tetragonal strontium molybdate(VI); DFT (r2SCAN) (remark: doubtful: it includes the strain energy of another functional's geometry); heat of formation -2.8 eV per atom; vs measured: formation enthalpy -1561.1 kJ/mol (298 K)
Ru₂YSi₂ (I4/mmm, No. 139); optB88-vdW; heat of formation -0.9 eV per atom
Ge₃Sn (P4̄m2, No. 115); AM05; heat of formation 0.0 eV per atom
Pt₄TeS₃ (I4̄2m, No. 121); DFT (PBEsol); heat of formation -0.3 eV per atom